{"formula": "Pu₂Ti₂O₅Te₂", "sg": "I4/mmm, tetragonal", "xc": "r²SCAN+rVV10", "Pu spin moment magnitude (with SOC) [μB]": 4.13, "Ti spin moment magnitude (with SOC) [μB]": 0.20, "total spin moment (SOC included) [μB per formula unit]": 9.78}
{"formula": "LaCu₂PuO₂Te₂", "sg": "P4mm, tetragonal", "xc": "DFT-r2SCAN", "Pu spin moment magnitude (with SOC) [μB]": 4.20}
{"formula": "Cs2AcCo2O6", "sg": "R-3m", "xc": "r²SCAN+U", "Co spin moment magnitude (with SOC) [μB]": 2.47, "O spin moment magnitude (with SOC) [μB]": 0.21}
{"formula": "MnPd₃Pt₄", "sg": "C2/m, monoclinic", "xc": "DFT-r2SCAN", "Mn spin moment magnitude (with SOC) [μB]": 4.11}
{"formula": "K₃Bi₃NpS₈", "sg": "R3̄m, rhombohedral", "xc": "r²SCAN+rVV10", "Np spin moment magnitude (with SOC) [μB]": 2.79}
{"formula": "NaTlRuF6", "sg": "P312", "xc": "DFT-r2SCAN", "Ru spin moment magnitude (with SOC) [μB]": 1.18, "total spin moment (SOC included) [μB per formula unit]": 1.99}
{"formula": "Sr2ScUO6", "sg": "P21/c", "xc": "r²SCAN+U", "U spin moment magnitude (with SOC) [μB]": 0.83, "total spin moment (SOC included) [μB per formula unit]": 0.95}
{"formula": "Hf₃Zr₃CrBi₂", "sg": "P6̄2m, hexagonal", "xc": "DFT-r2SCAN", "Cr spin moment magnitude (with SOC) [μB]": 2.50, "total spin moment (SOC included) [μB per formula unit]": 2.62}
{"formula": "LiLaAmSbO₆", "sg": "P1̄, triclinic", "xc": "DFT-r2SCAN", "Am spin moment magnitude (with SOC) [μB]": 5.26, "total spin moment (SOC included) [μB per formula unit]": 5.84}
{"formula": "Am5S6", "sg": "C2/m", "xc": "r²SCAN+rVV10", "Am spin moment magnitude (with SOC) [μB]": 5.97, "total spin moment (SOC included) [μB per formula unit]": 32.24}
{"formula": "V₃PtN", "sg": "Pmmm, orthorhombic", "xc": "DFT-r2SCAN", "V spin moment magnitude (with SOC) [μB]": 0.86}
{"formula": "Y₂ScTe₂", "sg": "P4/mbm, tetragonal", "xc": "r²SCAN+rVV10", "Sc spin moment magnitude (with SOC) [μB]": 0.54}
{"formula": "AgRuSbO₆", "sg": "C2/c, monoclinic", "xc": "DFT-r2SCAN", "Ag spin moment magnitude (with SOC) [μB]": 0.35, "Ru spin moment magnitude (with SOC) [μB]": 1.37, "total spin moment (SOC included) [μB per formula unit]": 2.00}
{"formula": "K₄NaPu₃O₈", "sg": "R3̄m, rhombohedral", "xc": "DFT-r2SCAN", "Pu spin moment magnitude (with SOC) [μB]": 3.69, "total spin moment (SOC included) [μB per formula unit]": 12.54}
{"formula": "EuMg₂OsH₈", "sg": "P3̄m1, trigonal", "xc": "DFT-r2SCAN", "Eu spin moment magnitude (with SOC) [μB]": 6.75, "total spin moment (SOC included) [μB per formula unit]": 6.98}
{"formula": "CuMgPt₂O₆", "sg": "Cmmm, orthorhombic", "xc": "DFT-r2SCAN", "Cu spin moment magnitude (with SOC) [μB]": 0.57}